crystal; case; theory; remark; result
hydroxylated α-Al2O3(0001) with a bridging OH density of 15.3 nm⁻²; "band of the O-H stretch of weakly hydrogen-bonded OH bonded to two Al (the lower in wavenumber of 2 such; one mode per cell) at the reacting site before the step O-H* + O-SiMe2(NMe2)* → (O)2SiMe2* + HNMe2 (earlier: SiMe2(NMe2)2 binds at O-H and loses NMe2 as HNMe2), simulation cell of 1.4 nm²"; rev-vdW-DF2; -; average length of the stretching bonds 0.968 Å
otherwise H-terminated Si(001)-2×1; band of the antisymmetric Ge-H stretch of GeH3 bonded to Ge (2 modes per cell) at the reacting site after the step Ge2H6(g) → Ge2H5* + H* (at the two atoms of one dimer (bare Si and bare Si)), simulation cell of 2.4 nm²; rev-vdW-DF2; the product may have lower forms; average length of the stretching bonds 1.540 Å
hydroxylated m-HfO2(-111) with 2.3 terminal and 2.3 bridging OH groups per nm²; "band of the antisymmetric Hf-O stretch of O bonded to three Hf and Mo (mixed with the Hf-O stretch of O bonded to Hf and Mo; Mo-O stretch of O bonded to three Hf and Mo; one mode per cell) at the reacting site before the step O-MoO2Cl* + H2O → O-MoO2(OH)* + HCl (earlier: MoO2Cl2 binds at O-H and loses Cl as HCl), simulation cell of 1.3 nm²"; GGA-PBEsol; -; average length of the stretching bonds 2.170 Å
InGaZnO4 (amorphous, surface OH: 6.9 nm⁻²); band of the O-H stretch of OH bonded to Al (one mode per cell) at the reacting site after the step O-AlMe(OiPr)* + H2O → O-Al(OH)(OiPr)* + CH4 (earlier: AlMe2(OiPr) monomer binds at O-H and loses Me as CH4), simulation cell of 1.2 nm²; GGA-PBEsol; "one small patch, and a learned potential made the glass; the product may have lower forms"; average length of the stretching bonds 0.966 Å
AlN(10-10), with one NH2 on each top Al and one H on each top N; band of the symmetric N-H stretch of NH2 bonded to Hf (2 modes per cell) at the reacting site before the step N-H* + N-Hf(NH2)3* → (N)2Hf(NH2)2* + NH3 (earlier: HfCl4 binds at N-H and loses Cl as HCl, then NH3 replaces the grafted group's Cl with NH2, releasing HCl (three times)), 0.9 nm² cell; rev-vdW-DF2; -; average length of the stretching bonds 1.022 Å
α-cristobalite SiO2(101) with 4.9 single silanols per nm²; "band of the Si-O stretch of OH bonded to Si (mixed with the motion of the slab's own bonds; the highest in wavenumber of 3 such; one mode per cell) at the reacting site after the step O-H* + Si(nPr)(OMe)3 → O-Si(OMe)3* + C3H8, 1.6 nm² cell"; rev-vdW-DF2; the product may have lower forms; average length of the stretching bonds 1.620 Å
adsorbate-free Rh(111); "band of the symmetric Mo-Cl stretch of Cl bonded to Mo and Rh (mixed with the Rh-Cl stretch of Cl bonded to Mo and Rh; one mode per cell) at the reacting site after the step MoCl5 → MoCl4* + Cl*, simulation cell of 1.0 nm²"; rev-vdW-DF2; the product may have lower forms; average length of the stretching bonds 2.383 Å
p(2×2)-O on Ru(0001) at a quarter monolayer in hcp hollows; band of the symmetric Ru-C stretch of CH bonded to two C and Ru (one mode per cell) at the reacting site after the step RuCp2 → Ru(C5H5)* + C5H5*, simulation cell of 1.0 nm²; r2SCAN+rVV10; the product may have lower forms; "average length of the stretching bonds 2.185 Å; Cartesian interatomic force constant along the bond 5.6 eV/Å²"
adsorbate-free Mo(110); band of the symmetric C-H stretch of CH3 bonded to O (one mode per cell) at the reacting site before the step OMe* → H2C=O* + H* (earlier: OMe is adsorbed alone), simulation cell of 1.1 nm²; GGA-PBEsol; -; average length of the stretching bonds 1.103 Å
Ir(111), with a quarter layer of O in fcc hollows (2×2); "band of the C-C stretch of CH bonded to two C and Ru (mixed with the bend of CH bonded to two C and Ru; the higher in wavenumber of 2 such; 4 modes per cell) at the reacting site after the step RuCp2 → C10H9Ru* + H* (RuCp2 dissociates at a C-H bond of a ring), 1.0 nm² cell"; GGA-PBEsol; the product may have lower forms; average length of the stretching bonds 1.430 Å
adsorbate-free Cu(111); "band of the C-C stretch of CH bonded to two C and Cu (mixed with the bend of CH bonded to two C and Cu; C-C stretch of CH bonded to two C; the higher in wavenumber of 2 such; one mode per cell) at the reacting site after the step RuCp2 → Ru(C5H5)* + C5H5*, simulation cell of 0.9 nm²"; rev-vdW-DF2; the product may have lower forms; average length of the stretching bonds 1.434 Å
GaN(10-10), with one NH2 on each top Ga and one H on each top N; band of the antisymmetric N-H stretch of weakly hydrogen-bonded NH2 bonded to Ga and Hf (one mode per cell) at the reacting site after the step N-H* + HfCl4 → N-HfCl3* + HCl, 1.0 nm² cell; GGA-PBEsol; the product may have lower forms; average length of the stretching bonds 1.031 Å
β-Si3N4(0001) with 6.0 OH and 6.0 NH per nm²; band of the N-H stretch of hydrogen-bonded NH bonded to two Si (one mode per cell) at the reacting site after the step O-H* + HfCl4 → O-HfCl3* + HCl, 1.5 nm² cell; rev-vdW-DF2; the product may have lower forms; average length of the stretching bonds 1.025 Å
W(110), with half a layer of O in threefold hollows (2×1); "band of the W-O stretch of O bonded to Hf and three W (the 2nd highest in wavenumber of 3 such; one mode per cell) at the reacting site after the step HfCl4 → HfCl3* + Cl*, 1.1 nm² cell"; r2SCAN+rVV10; the product may have lower forms; "average length of the stretching bonds 2.086 Å; Cartesian interatomic force constant along the bond 10.5 eV/Å²"
H-terminated Ge(100)-(2×1) (one H per dimer atom); band of the symmetric C-H stretch of CH3 bonded to C (one mode per cell) at the reacting site after the step Ge-H* + Hf(NEtMe)4 → Ge-NEtMe* + HfH(NEtMe)3, simulation cell of 1.3 nm²; GGA-PBEsol; the product may have lower forms; average length of the stretching bonds 1.103 Å
hydroxylated (-111) surface of monoclinic ZrO2 with 4.5 bridging OH groups per nm²; band of the O-H stretch of OH bonded to Hf and Zr (one mode per cell) at the reacting site after the step O-HfCl3* + H2O → O-HfCl2(OH)* + HCl (earlier: HfCl4 binds at O-H and loses Cl as HCl), simulation cell of 1.3 nm²; rev-vdW-DF2; the product may have lower forms; average length of the stretching bonds 0.977 Å